Calculated properties

* Cs2ScBr5 in P4/mmm: PET-OMAD-S (machine-learned potential) Hill shear modulus 5.93 GPa, modulus of elasticity (Hill average) 15.07 GPa, elastic stiffness c11 19.14 GPa, elastic stiffness c12 1.97 GPa, elastic stiffness c13 5.66 GPa, elastic stiffness c33 43.35 GPa